Computed values

When AuPd3Y2Si4 (space group P-4m2) is calculated with r²SCAN, the 3p orbital population per Si atom (occupied states) is 3.0 and the silicon 3p band centre (filled states only, Fermi level at zero) is -3.80 eV.
When Li2CrZr2S6 (space group C2/m) is calculated with r²SCAN, the principal EFG component Vzz at the Li site is -0.03 ×10²¹ V/m², the principal EFG component Vzz at the Cr site is -2.34 ×10²¹ V/m², the (Vxx − Vyy)/Vzz at the Cr site is 0.44, the modulus of the chromium nuclear quadrupole coupling e²Qq/h is 8.50 MHz, the highest pure quadrupole resonance frequency of chromium is 4.38 MHz and the principal EFG component Vzz at the Zr site is 1.28 ×10²¹ V/m².
We ran r2SCAN+U on NpUMn2O8 (space group Cmmm) and found that its abs(m_spin) on Mn (SOC) is 4.08 μB, its abs(m_spin) on U (SOC) is 0.18 μB, its abs(m_spin) on Np (SOC) is 1.11 μB and its net μ_spin (SOC) is 10.91 μB per formula unit.
When Ti2Mo4Ga3C3 (space group C2/c) is calculated with r²SCAN, the PDOS(EF) of titanium 3d orbitals per eV per atom of Ti is 0.57, the PDOS(EF) of molybdenum 4d orbitals per eV per atom of Mo is 0.82, the PDOS(EF) of gallium 4s orbitals per eV per atom of Ga is 0.041, the PDOS(EF) of gallium 4p orbitals per eV per atom of Ga is 0.13 and the PDOS(EF) of carbon 2p orbitals per eV per atom of C is 0.080.
We ran r²SCAN on Cr3GeC2 (space group P63/mmc) and found that its mean ε2 over 800–2500 nm (interband only, no Drude term) is 36.
We ran r²SCAN on Na2SeF6 (space group P-31m) and found that its principal EFG component Vzz at the Na site is -0.058 ×10²¹ V/m², its (Vxx − Vyy)/Vzz at the Na site is 0.00, its modulus of the sodium nuclear quadrupole coupling e²Qq/h is 0.147 MHz, its highest pure quadrupole resonance frequency of sodium is 0.074 MHz, its principal EFG component Vzz at the Se site is -0.51 ×10²¹ V/m² and its (Vxx − Vyy)/Vzz at the Se site is 0.00.
We ran r²SCAN on Cu2Ba4O7 (space group P21/c) and found that its cell volume per atom is 16.0 Å3/atom.
When YBO3 (yttrium borate) (space group R-3c) is calculated with r2SCAN shifted to the HSE06 gap, the long-wavelength index of refraction is 1.74, the high-frequency dielectric constant is 3.02, the index of refraction at 589 nm is 1.75, the long-wavelength birefringence is 0.053, the optical anisotropy Δn (589 nm) is 0.055 and the Abbe no. is 63.
When PdTh6Sb2 (space group P-62m) is calculated with r2SCAN+rVV10, the PDOS(EF) of thorium 6d orbitals per eV per atom of Th is 0.87, the PDOS(EF) of thorium 5f orbitals per eV per atom of Th is 0.30, the PDOS(EF) of palladium 4d orbitals per eV per atom of Pd is 0.15, the PDOS(EF) of antimony 5s orbitals per eV per atom of Sb is 0.020 and the PDOS(EF) of antimony 5p orbitals per eV per atom of Sb is 0.16.
When InZnSr (space group P63/mmc) is calculated with r²SCAN, the wavelength of the reflectance dip is 440 nm and the reflectivity at the bottom of the spectral dip is 31 %.
When Ga5Cu12Dy2 (space group R-3m) is calculated with r²SCAN, the electronic density of states at the Fermi level N(EF) is 0.41 per eV per atom.
We ran r2SCAN+rVV10 on Tb5Sb3 (space group P63/mcm) and found that its principal EFG component Vzz at the Sb site is 6.69 ×10²¹ V/m², its (Vxx − Vyy)/Vzz at the Sb site is 0.28, its modulus of the antimony nuclear quadrupole coupling e²Qq/h is 87.9 MHz and its highest pure quadrupole resonance frequency of antimony is 26.0 MHz.
We ran r²SCAN on VTaBa2S6 (space group C2/m) and found that its spacing between the uppermost valence band and the next one of like spin is 0.04 eV.
When Na2AlCrF8 (space group Cmmm) is calculated with r2SCAN+U, the cell volume per atom is 12.1 Å3/atom.
When PaY2Rb2Te6 (space group C2/m) is calculated with r2SCAN+rVV10, the μ_Pa is 1.05 μB.
We ran r²SCAN on ordered Sr0.25Ca0.75Au (space group P4/mmm) and found that its cell volume per atom is 24.5 Å3/atom.